Calculated properties

Compound  Space group  Theory  E_form [eV/atom]  observed
orthorhombic Sr3PSb  Pmmn, no. 59  HSE  -1.2  -
orthorhombic Li2ScInTe4  Fdd2, no. 43  HSE  -1.0  -
AlB2  P6/mmm  vdW-DF3-opt2  0.0  formation enthalpy = -16 kcal/mol, or -0.231 eV/atom (298 K)
RhTaO4  P2/c  r2SCAN+rVV10  -2.2  -